DFT results

formula  case  method  result
α-quartz SiO2  defect pair of Mg incorporated on the Si sublattice and interstitial Na (Mg_Si–Na_i)  PBE0  binding energy (positive means attraction) for Mg_Si^{1-} + Na_i^{1+} ⇌ (Mg_Si–Na_i)^{0} 1.59 eV; binding energy (positive means attraction) for Mg_Si^{2-} + Na_i^{1+} ⇌ (Mg_Si–Na_i)^{1-} 2.41 eV
beta-Ga2O3  defect pair of Ca incorporated on the Ga sublattice and a vacant O site (Ca_Ga–Vac_O)  r2SCAN meta-GGA  binding energy (positive means attraction) for Ca_Ga^{1+} + Vac_O^{2+} ⇌ (Ca_Ga–Vac_O)^{3+} 0.93 eV; binding energy (positive means attraction) for Ca_Ga^{0} + Vac_O^{2+} ⇌ (Ca_Ga–Vac_O)^{2+} 0.71 eV; binding energy (positive means attraction) for Ca_Ga^{1-} + Vac_O^{2+} ⇌ (Ca_Ga–Vac_O)^{1+} 1.14 eV; binding energy (positive means attraction) for Ca_Ga^{1-} + Vac_O^{0} ⇌ (Ca_Ga–Vac_O)^{1-} 0.53 eV